We ran DFT (r2SCAN) on Ti4AlSnC2 in P-6m2, #187 and found that its colour CIELAB (L*) is 74, its colour CIELAB (a*) is 0.00, its colour CIELAB (b*) is 4 and its colour CIELAB (C*) is 4. When Pt2ZnGa in P4/mmm, #123 is calculated with DFT (r2SCAN), the colour CIELAB (L*) is 74, the colour CIELAB (a*) is 6, the colour CIELAB (b*) is 2 and the colour CIELAB (C*) is 6.